Formula & System & Method & Remark & Transition-state energy referenced to the reactants at infinite separation [eV] & Barrier height measured from the adsorbed state [eV] & Transition-state destabilization by the inhibitor (positive if raised), inhibited minus uninhibited surface at their respective best sites [eV] \\
\hline
amorphous HfO2 with 6.7 OH per nm² & reaction HfCl4 → HfCl3* + Cl* at a full inhibitor layer of dichlorodimethylsilane (bound by SiMe2Cl2 + H* → SiC2H6Cl* + HCl; 3.3 per nm²), 1.19 nm² cell & optB88-vdW//r2SCAN+rVV10 & not checked against measurements; an unconfirmed saddle; one patch of a glass that a learned potential made & 1.36 & 2.18 & 3.36 \\
bare copper(111) & reaction Hf(MeCp)2Me2 → C14H19Hf* + H* (by C-H scission; Hf(MeCp)2Me2 = dimethylbis(methylcyclopentadienyl)hafnium) at a full inhibitor layer of butanethiol (bound by BuSH → C4H9S* + ½ H2; 6.1 per nm²), 1.48 nm² surface unit cell & r2SCAN+rVV10 & not checked against measurements; a surface atom is drawn up, over an unknown barrier; from a constrained structure, not a true saddle & 3.72 & 4.19 & 3.61 \\